Simulation summary

Ag1 Cu1 Sc1 Y1, (110)-oriented film, t ≈ 10 Å, outermost Y atoms replaced with La
functional: DFT-HSE06
calculated VBM–CBM gap: 0.00 eV

Mg2Sn3O8 in C2/m
functional: GW (G₀W₀@r²SCAN)
calculated VBM–CBM gap: 4.72 eV

Ge1 O4 Zr1(110) surface in I4_1/amd, thickness t = 9.5 Å
functional: DFT-HSE06
calculated VBM–CBM gap: 5.45 eV

Co1 Ru1 Si2 Ta2(11-20) surface in R-3m, thickness t = 5.9 Å
functional: DFT-HSE06
calculated VBM–CBM gap: 0.00 eV

Au3 Bi1 In1 Sb1 in P2_1/m
functional: DFT-HSE06
calculated VBM–CBM gap: 0.00 eV

Co8 Fe1 Ni3(10-10) surface in P-31m, thickness t = 3.7 Å
functional: DFT-PBEsol
calculated VBM–CBM gap: 0.00 eV

Bi1 Lu1 O6 Sr2(010) surface in P2_1/c, thickness t = 5.9 Å
functional: DFT-PBEsol
calculated VBM–CBM gap: 1.02 eV

K2VCl3F in Immm, (010) surface, 12.2 Å film
functional: DFT-PBEsol
remark: not the ground state
calculated VBM–CBM gap: 0.00 eV

Rh2NiSn in Fm-3m, (110) surface, 4.3 Å film
functional: HSE12
calculated VBM–CBM gap: 0.00 eV

Hf5N4 in I4/m, (100) surface, 14.2 Å film
functional: BLYP
calculated VBM–CBM gap: 0.00 eV

Mo1 S3 Se3 Sn1 W1 in Cm
functional: DFT (LDA)
calculated VBM–CBM gap: 0.00 eV

B1 Ga1 Na2 O4 in I-4
functional: DFT-HSE06
calculated VBM–CBM gap: 5.67 eV

Ir6Al2B in Fm-3m, (111) surface, 18.1 Å film
functional: DFT-HSE06
calculated VBM–CBM gap: 0.00 eV

Ca1 La1 S2, (110)-oriented film, t_film ≈ 12 Å, surface ∥ parent {100}_cubic, outermost Ca → Mg
functional: DFT-HSE06
calculated VBM–CBM gap: 0.00 eV

Al6 Ni1 Ru3(010) surface in Amm2, thickness t = 4.3 Å
functional: DFT-HSE06
calculated VBM–CBM gap: 0.00 eV

P1 Pt1 Y1(11-20) surface in P-6m2, thickness t = 12.2 Å
functional: DFT-HSE06
calculated VBM–CBM gap: 0.00 eV

In3GaSe3S in Pm, sheet, 2 layers
functional: DFT (LDA)
calculated VBM–CBM gap: 0.97 eV

Al1 Rh3 Zn2 in Cmmm
functional: DFT-r2SCAN
calculated VBM–CBM gap: 0.00 eV

ordered CaS0.8Se0.2 in C2/m
functional: HSE12s
calculated VBM–CBM gap: 3.31 eV

Fe1 Ni4 Pd6 Ru1 in C2/m
functional: HSE12
calculated VBM–CBM gap: 0.00 eV

CaMg5La2 in I4/mmm, (100) surface, 7.4 Å film
functional: DFT-HSE06
calculated VBM–CBM gap: 0.00 eV

B4 Hf1 Ta1(11-20) surface in P6/mmm, thickness t = 9.3 Å
functional: DFT-HSE06
calculated VBM–CBM gap: 0.00 eV

TaIr2Ga in I4/mmm, (100) surface, 6.0 Å film
functional: rMS-RPBEl
remark: doubtful: the cell isn't fully relaxed
calculated VBM–CBM gap: 0.00 eV

Sc3NO3 in P21/m, (010) surface, 6.3 Å film
functional: HLE16
calculated VBM–CBM gap: 2.86 eV